DFT results

non-crystalline InGaZnO4 formed by cooling at 3 kelvin per picosecond, O atom (bonded to 1 In, 1 Ga and 1 Zn; 3.88 Å from the defect) at an O vacancy holding one H (charge +1; as H on metal; the missing O was bonded to 3 In; nearest metals In at 1.9 Å, In at 2.2 Å, In at 2.3 Å, Ga at 2.9 Å and Ga at 3.5 Å) / r²SCAN (remark: not checked against measurements; a learned potential made the glass; without the cell's charged background, about 0.2 eV higher per unit of positive charge; with the core hole its sign may differ) / initial-state O 1s binding-energy shift (relative to its element's mean in the defect-free film): -0.54 eV / initial-state O 1s binding-energy shift (relative to the same atom without the defect): 0.02 eV